PBEsol run on HYO2 [Pnma] finished: static dielectric constant = 11
HSE03 run on ZnSiO3 [Pnma] finished: calculated band gap = 5.5 eV
PET-OMAD-S (machine-learned potential) run on Ni2CoHfSi4 [Pm], at p = 10 GPa finished: volume = 12 Å³ per atom
PW91 run on TaZr2ScO8 [I-4] finished: calculated smallest direct gap = 3.806 eV
PBEsol run on ZnHg2Te3 [I-4m2] (remark: doubtful) finished: shear modulus (Hill average) = 15.97 GPa, Young's modulus (Hill average) = 42.80 GPa, elastic constant C11 = 68.91 GPa, elastic constant C12 = 26.66 GPa, elastic constant C13 = 37.91 GPa, elastic constant C33 = 57.70 GPa
r²SCAN run on HfTiMo2Si8 [Pm] finished: lattice constant a = 7.078 Å, lattice constant b = 3.529 Å, lattice constant c = 7.283 Å, density = 6.039 g/cm³, mean distance to the nearest neighbour = 2.490 Å, β of the conventional cell = 103.6 °
r2SCAN+rVV10 run on ZrTe2 [P-3m1], +2.25% equibiaxial strain in (0001) (remark: without LO-TO splitting) finished: highest zone-center phonon = 207 cm⁻¹
PBEsol run on CrRb3Br6 [I4/mmm] finished: largest spin moment on one atom = 2.739 μB